Q: What does r²SCAN give for Fe7Pt4Ga in Pmmm?
A: The net magnetic moment is 1.8 μB/atom.

Task: estimate the r²SCAN result for delafossite CoCuO$_{2}$.
Answer: net magnetic moment 0.0 μB/atom

Task: estimate the r2SCAN+U result for WCrMn$_{2}$O$_{6}$ in P1, triclinic.
Answer: formation energy -2.1 eV/atom

Task: estimate the r2SCAN+rVV10 result for RuCuO$_{5}$ in Cmcm, orthorhombic.
Answer: net magnetic moment 0.0 μB/atom

Task: estimate the r2SCAN+rVV10 result for MgSb$_{4}$Te$_{4}$ in R3m, rhombohedral.
Answer: net magnetic moment 0.0 μB/atom

Task: estimate the r2SCAN+rVV10 result for GeBPO$_{5}$ in P2$_{1}$/c, monoclinic.
Answer: formation energy -2.2 eV/atom

Q: What does r2SCAN+U give for UNiO$_{4}$ in I4$_{1}$md, tetragonal?
A: The calculated band gap is 1.8 eV.

Task: estimate the r2SCAN+rVV10 result for TiLaSbS$_{6}$ in Pnma, orthorhombic.
Answer: formation energy -1.2 eV/atom